{"compound": "homogeneous gas-phase silylation step BBr₃ + SiHCl₃ → BBr₂SiCl₃ + HBr", "method": "transition-state theory with Eckart tunneling on r2SCAN-D4//ωB97X-D3(BJ)", "remark": "not checked against measurements", "log₁₀ of the rate coefficient in cm³ molecule⁻¹ s⁻¹ at 100 °C in the high-pressure limit": -34.4, "log₁₀ of the rate coefficient in cm³ molecule⁻¹ s⁻¹ at 200 °C in the high-pressure limit": -30.3, "log₁₀ of the rate coefficient in cm³ molecule⁻¹ s⁻¹ at 300 °C in the high-pressure limit": -27.6, "log₁₀ of the rate coefficient in cm³ molecule⁻¹ s⁻¹ at 400 °C in the high-pressure limit": -25.7}
{"compound": "clean GaAs(001)-c(4×4)α surface", "system": "reaction AsH2C(CH3)3(g) → AsHC(CH3)3* + H* (dissociative adsorption; AsHC(CH3)3 goes to the Ga atom and H to the As atom) at the two atoms of one dimer (bare Ga and bare As), mid-block dimer, 1.28 nm² periodic cell", "method": "transition-state theory on HSE06-D3(BJ)//r2SCAN+rVV10", "remark": "r2SCAN+rVV10 missed its lab check on barriers", "log10 of the surface reaction rate constant in s⁻¹, starting from the adsorbed state, at 400 °C": 3.4, "log10 of the surface reaction rate constant in s⁻¹, starting from the adsorbed state, at 550 °C": 5.1, "log10 of the surface reaction rate constant in s⁻¹, starting from the adsorbed state, at 700 °C": 6.3}
{"compound": "bare non-crystalline Al₂O₃", "system": "O atom (bonded to C) of intact adsorbed CO, coverage = 0.90/nm2", "method": "r2SCAN ΔSCF on r2SCAN+rVV10 geometries", "remark": "not checked against measurements; one small patch, and a learned potential made the glass", "initial-state contribution to the O 1s core-level shift relative to O bonded to C in gas-phase CO [eV]": 1.51}
{"compound": "TiC", "space_group": "Fm-3m", "system": "Rh migration by the vacancy mechanism, on Ti's site, paired with a vacancy of Ti", "method": "r2SCAN", "Bader charge of Rh in the lowest-energy configuration [e]": 0.28, "magnetic moment of Rh in the lowest-energy state [Bohr magnetons]": 0, "relaxation volume in the lowest-energy state [Å3]": -2.2, "minimum Rh-C distance in the ground state [Å]": 2.12}
{"compound": "TiBr₃F + HF → TiBr₂F₂ + HBr (gas-phase protonolysis)", "method": "ωB97X-D3(BJ)", "r(H–Br) for the bond formed in the second product [Å]": 1.42, "Mayer bond order of the new H-Br bond in the second product": 0.99}
{"compound": "cubic SrTiO₃ (Pm-3m) doped with Sb on 6.25% of the Ti sites (1.0×10²¹ cm⁻³)", "system": "regularly spaced neutral dopants, constrained to the pristine r2SCAN cell, no SO coupling", "method": "HSE06 on r2SCAN geometries", "remark": "not checked against measurements; forms that distort the whole host were lower", "electron Fermi energy (EF − Ec) from the unperturbed host band structure at the same carrier concentration [eV]": 0.167, "electronic density of states at EF from the undoped band structure, rigidly filled with the same number of conduction electrons [per eV per cm³]": 1.1e+22}
{"compound": "Pd-for-W substitution in amorphous Ta₄₀W₃₅Si₂₅", "system": "site average", "method": "r2SCAN", "remark": "not checked against measurements; a learned potential made the glass; only 1 site gave a value; sites were chosen for an easy hop of the host's atom", "E_bind to an adjacent W vacancy (> 0 for attraction) [eV]": 0.27, "vacancy exchange barrier with a neighboring W vacancy [eV]": 2.21, "Ea(vacancy hop) − Ea(W self-hop), from barrier difference minus vacancy binding [eV]": -0.83}
{"compound": "mono-H diamond(100)-(2×1), one H per dimer atom", "system": "etch step F2(g) → 2 F (near the surface, with no covalent bond to it), with none of the surface's bonds parted, where those two aren't free atoms, but lie 2.0 Å apart as the molecule's anion (the first reaction of F2 near the C-C back bond of (*C)2(*CH)CH), periodic surface cell, 1.01 nm² in area", "method": "rev-vdW-DF2//r2SCAN+rVV10", "remark": "not checked against measurements; the gas has taken charge in one state, which semilocal DFT tends to put too low", "ΔE from the separated reactants to the product [eV]": -0.57}